Simulation summary

Task: estimate the HSEsol result for a (010)-oriented surface of ordered Si0.5Ge0.5 [Cm] (6.0 Å thick hydrogen-passivated film).
Answer: electron affinity 3.12 eV

Q: What does PBE give for a neutral O monovacancy (v_O) (2-fold site) in Cs3ScV2O8 [P-3m1] (28-atom supercell, referenced to the pure elements)?
A: The formation energy E_f is 4.79 eV.

Q: What does r²SCAN give for a (10-10)-oriented surface of hexagonal close-packed Ni (thickness t = 12.9 Å)?
A: The average DOS within approximately ±0.2 eV of the Fermi level is 1.502 states/eV per atom, the electron spin polarization in an energy window around E_F is -79.84 % and the max. atomic spin moment m_s is 0.927 Bohr magnetons.

Q: What does r²SCAN give for a (11-20)-oriented surface of CrMoCN [P3m1] (thickness t = 4.2 Å) (remark: doubtful: it includes the strain energy of another functional's geometry)?
A: The γ_surf is 2.74 J m-2.

Measurements on SnO (P4/nmm) find an electron affinity of 3.8 eV (printed film about 4 nm thick, UPS).
Q: What does vdW-DF-C09 give for a two-dimensional (2D) nanosheet of alpha-SnO (2-layer stack)?
A: The electron affinity is 3.45 eV.

Task: estimate the PET-MAD-S 1.6 (machine-learned potential) result for a neutral S monovacancy (VS) in SrS2 [I4/mcm] (24-atom host supercell, S-rich regime).
Answer: formation energy E_f 1.37 eV

Task: estimate the HSEsol result for a (11-20)-oriented surface of ordered Ga0.5Al0.5N [R3m] (thickness t = 9.4 Å).
Answer: electron affinity 3.22 eV

Q: What does PBEsol give for a B-for-Si substitution (BSi) in ZnSiN2 [R3m] (1/7 substitution)?
A: The cell parameter a is 3.012 Å, the cell parameter along the c axis is 15.43 Å, the mean shortest interatomic distance from the doping site is 1.431 Å and the lattice volume change on a per-atom basis is -3.093 %.